Computed values

HSE06 predicts that Rh on Mg's site in MgO (space group Fm-3m) (charge -1, spin 1, about Oh symmetry, nucleus: Mg with 6 O at 1.97 to 2.12 Å, 4.25 Å from the atom with the most spin, mean of 6 alike) has a C_Q(²⁵Mg) of -6.96 MHz, an asymmetry of the EFG tensor of 0.00, a spin-up minus spin-down electron count in the atom's Voronoi cell of 0.006 electrons, a site-projected net spin of s character (PAW sphere) of 0.002 electrons, a site-projected net spin of p character (PAW sphere) of 0.002 electrons and a d-projected spin magnetization within the atom's PAW sphere of 0.001 electrons.
HSE06 on r2SCAN+rVV10 geometries predicts that an isolated slab with 8 metal-atom layers built from bulk ferroelectric Pca21 Hf0.5Zr0.5O2 in the (101) orientation (polarization along c, alternating Hf and Zr planes, 1 Cl⁻ adsorbed on the positive surface and as many H⁺ on the negative surface per 37 Å² cell) (remark: not checked against measurements; the bare film is only metastable; sensitive to the arrangement of H) has a Δ(E_vac − E_VBM) relative to the bare film (bulk VBM, mean of the two faces) of 0.09 eV.
rev-vdW-DF2 gives the surface reaction cyclo[CH(SiCl3)CHCHCHCH]* → cyclo[CH(SiCl2)CHCHCHCH]* + Cl* over the Si-terminated (110) plane of Mo5Si3 (remark: this method missed its lab check) an activation energy from the adsorbed reactant of 0.99 eV and a transition-state energy relative to the gas-phase reactant of -0.71 eV.
HSE06 + transition-state theory with r2SCAN prefactors predicts that a-Ga2O3 with interstitial Cl (average over sites) (remark: a learned potential made the glass; not checked against measurements; a lower hop is often missed; one hop doesn't show how mobile it is) has a decimal logarithm of the per-second rate for Cl hopping to another site over the lowest barrier, charge -1, at 100 °C of -11.3, a decimal logarithm of the per-second rate for Cl hopping to another site over the lowest barrier, charge -1, at 250 °C of -4.3 and a decimal logarithm of the per-second rate for Cl hopping to another site over the lowest barrier, charge -1, at 400 °C of -0.5.
HISS predicts that Bi on Zr's site in monoclinic ZrO2 (space group P21/c) (net spin 1 μB at charge 0 and 0 μB at charge -1) (remark: one charge is never the lowest (negative U); such values missed their lab check) has a vertical emission energy for radiative electron capture at charge state 0 of 2.74 eV and a vertical electron photoionization energy of the defect in charge state -1 of 4.79 eV.
r2SCAN+rVV10 on rescaled r2SCAN geometries predicts that one N atom captured by the Ta monovacancy in TaSi2 (space group P6222) (N neighboring 4 Si, incl. Ta vacancy formation, μ_N from NH3 with H2 as product, μ_Ta from pure Ta) (remark: not checked against measurements) has a solution energy without ZPE correction of 5.11 eV and an impurity solution energy after r2SCAN zero-point correction of 4.68 eV.
r2SCAN+rVV10 gives the band of the bend of SiH bonded to three Si (the higher in wavenumber of 2 such; one mode per cell) at the reacting site after the step BH3(g) → BH2* + H* (at the two atoms of one dimer (bare Si and bare Si)) on (2×1) reconstruction of clean Si(001) (2.4 nm² surface cell) (remark: not checked against measurements; the product may have lower forms) an IR intensity per cell with the field normal to the surface of 0.0 km/mol.
HISS gives Pt in an interstitial position in corundum (Al2O3) (net magnetization 1 μB (q = -1), 0 μB (q = -2), metastable geometry for q = -1) (remark: one charge is never the lowest (negative U); one vibration describes it poorly; such barriers missed their lab check, and real ones can be far lower) a classical barrier for electron capture at charge state -1 (configuration-coordinate diagram) of 0.71 eV, a Marcus activation energy for electron capture by the defect in charge state -1 of 0.46 eV and an activation barrier for capture of a hole at charge -2, Marcus model of 0.88 eV.